Formula	Symmetry	System	Theory	Result
Ti3VN5	Cm	-	PBEsol	density ρ 5.02 g cm⁻³; energy relative to the most stable decomposition products 88 meV per atom; D(E_F) 0.34 per eV per atom
BeAl2TeSe3	P1	-	r2SCAN+rVV10	bulk modulus 50 GPa
Ti2V3P5	P63/mmc	no spin	r2SCAN+rVV10	E_f -1.01 eV/atom
MnRuO3(SO4)	P-1	-	r2SCAN+U+rVV10	E_f -1.45 eV/atom
Nb6Mn6ZnGaSi4	P3	(11-22) surface	r2SCAN	surface formation energy 2.09 J/m²
TaMn2C2	R-3m	-	PBEsol	highest magnetic moment on any atom 1.62 Bohr magnetons; magnetization 0.80 T; abs(P(E_F)) 10 %; energy of the lowest non-ferromagnetic order relative to the ferromagnetic state 56 meV per magnetic atom
Fe5Al4	I4/mmm	-	r2SCAN	shear modulus 62 GPa; tensile modulus 161 GPa
CaLuAgTe3	Pnma	-	r2SCAN+rVV10	bulk modulus 42 GPa